DFT results

Calculations on Ni2S3Ta (space group P2_1/m, monoclinic) with PBEsol+DMFT yield a highest long-lived on-site d-electron moment in the paramagnetic (PM) phase of 0.170 μB, a largest instantaneous d-shell magnetic moment of 1.034 μB and a ratio of the quasiparticle effective mass to the band mass of 1.415.
With PBEsol+DMFT, we obtain for Al4CoRh3 (space group P4/mmm, tetragonal) a highest long-lived on-site d-electron moment in the paramagnetic (PM) phase of 0.271 μB and a largest instantaneous d-shell magnetic moment of 1.361 μB.
With PBEsol+DMFT, we obtain for the (10-10) surface plane of Pt2RuSc3 (space group P-3m1, trigonal) (3.9 Å film) a highest long-lived on-site d-electron moment in the paramagnetic (PM) phase of 0.079 μB, a largest instantaneous d-shell magnetic moment of 1.469 μB and a ratio of the quasiparticle effective mass to the band mass of 1.039.
Calculations on Zr2Ir2CoNiAl2 (space group P-4m2) with PBEsol+DMFT yield a highest long-lived on-site d-electron moment in the paramagnetic (PM) phase of 0.752 μB, a largest instantaneous d-shell magnetic moment of 1.539 μB and a ratio of the quasiparticle effective mass to the band mass of 1.851.
With PBEsol+DMFT, we obtain for O4TaTi (space group P2_1/c, monoclinic) a highest long-lived on-site d-electron moment in the paramagnetic (PM) phase of 0.912 μB and a largest instantaneous d-shell magnetic moment of 1.341 μB.
With PBEsol+DMFT, we obtain for Cu6InO8 (space group Fm-3m, cubic) a highest long-lived on-site d-electron moment in the paramagnetic (PM) phase of 0.559 μB and a largest instantaneous d-shell magnetic moment of 0.902 μB.
With PBEsol+DMFT, we obtain for Ba3Fe2O9Ru (space group P-3m1, trigonal) a highest long-lived on-site d-electron moment in the paramagnetic (PM) phase of 4.015 μB and a largest instantaneous d-shell magnetic moment of 4.147 μB.
Calculations on a (110) film of Ti3V (about 11 Å thick) with PBEsol+DMFT yield a highest long-lived on-site d-electron moment in the paramagnetic (PM) phase of 0.398 μB, a largest instantaneous d-shell magnetic moment of 2.021 μB and a ratio of the quasiparticle effective mass to the band mass of 1.298.
With PBEsol+DMFT, we obtain for L12 FeNi3 a highest long-lived on-site d-electron moment in the paramagnetic (PM) phase of 2.522 μB and a largest instantaneous d-shell magnetic moment of 2.747 μB.
With PBEsol+DMFT, we obtain for the (001) surface of RuInO4 (space group P2/c) (5.2 Å film) (remark: not the ground state) a highest long-lived on-site d-electron moment in the paramagnetic (PM) phase of 0.905 μB and a largest instantaneous d-shell magnetic moment of 1.679 μB.
With PBEsol+DMFT, we obtain for a neutral iron-site vacancy (VFe) (next to 4 Co and 4 Fe) in Co2Fe3 (space group I4/mmm, tetragonal) (25-atom cell) a highest long-lived on-site d-electron moment in the paramagnetic (PM) phase of 2.416 μB and a largest instantaneous d-shell magnetic moment of 2.680 μB.
With PBEsol+DMFT, we obtain for AlCoMn2 (space group F-43m, cubic) a highest long-lived on-site d-electron moment in the paramagnetic (PM) phase of 3.173 μB and a largest instantaneous d-shell magnetic moment of 3.426 μB.
Calculations on Co4Ir2NiRh (space group P4/mmm, tetragonal) with PBEsol+DMFT yield a highest long-lived on-site d-electron moment in the paramagnetic (PM) phase of 0.684 μB and a largest instantaneous d-shell magnetic moment of 1.640 μB.
With PBEsol+DMFT, we obtain for alpha-FeO4S (space group Cmcm, orthorhombic) a highest long-lived on-site d-electron moment in the paramagnetic (PM) phase of 3.867 μB and a largest instantaneous d-shell magnetic moment of 3.885 μB.
With PBEsol+DMFT, we obtain for a neutral chromium-on-aluminum antisite (CrAl) in AlCrS4Zn (space group Imma, orthorhombic) (28-atom cell) a highest long-lived on-site d-electron moment in the paramagnetic (PM) phase of 3.124 μB and a largest instantaneous d-shell magnetic moment of 3.327 μB.
With PBEsol+DMFT, we obtain for a bismuth-for-vanadium substitution (Bi_V) (next to 6 S) in MoS3SeV (space group P3m1, trigonal) (1 in 6) a highest long-lived on-site d-electron moment in the paramagnetic (PM) phase of 0.617 μB and a largest instantaneous d-shell magnetic moment of 1.871 μB.
With PBEsol+DMFT, we obtain for Ga11Ti5 (space group P4mm, tetragonal) a highest long-lived on-site d-electron moment in the paramagnetic (PM) phase of 0.185 μB and a largest instantaneous d-shell magnetic moment of 1.644 μB.
With PBEsol+DMFT, we obtain for FeGe3Mn4 (space group P-31m, trigonal) a highest long-lived on-site d-electron moment in the paramagnetic (PM) phase of 3.124 μB and a largest instantaneous d-shell magnetic moment of 3.373 μB.
With PBEsol+DMFT, we obtain for a nitrogen-for-oxygen substitution (N_O) (2-fold site) in NiO6V2 (space group Amm2, orthorhombic) (16.7% N) a highest long-lived on-site d-electron moment in the paramagnetic (PM) phase of 1.802 μB and a largest instantaneous d-shell magnetic moment of 1.931 μB.
With PBEsol+DMFT, we obtain for a silicon-for-vanadium substitution (Si_V) in D022 Pt3V (space group I4/mmm, tetragonal) (1 in 8) a highest long-lived on-site d-electron moment in the paramagnetic (PM) phase of 0.646 μB and a largest instantaneous d-shell magnetic moment of 1.975 μB.
With PBEsol+DMFT, we obtain for wolframite-type InNbO4 a highest long-lived on-site d-electron moment in the paramagnetic (PM) phase of 0.067 μB and a largest instantaneous d-shell magnetic moment of 1.355 μB.
With PBEsol+DMFT, we obtain for CsRhSe2 (space group R-3m, rhombohedral) a highest long-lived on-site d-electron moment in the paramagnetic (PM) phase of 0.000 μB and a largest instantaneous d-shell magnetic moment of 1.173 μB.
With PBEsol+DMFT, we obtain for the (10-11) surface of Co2Ag (space group P-3m1) (4.5 Å film) a highest long-lived on-site d-electron moment in the paramagnetic (PM) phase of 1.585 μB, a largest instantaneous d-shell magnetic moment of 1.851 μB and a ratio of the quasiparticle effective mass to the band mass of 4.000.
Calculations on a neutral iron-on-aluminum antisite (FeAl) in Al2BFe6 (space group P-62m, hexagonal) (27-atom cell) with PBEsol+DMFT yield a highest long-lived on-site d-electron moment in the paramagnetic (PM) phase of 1.618 μB and a largest instantaneous d-shell magnetic moment of 2.204 μB.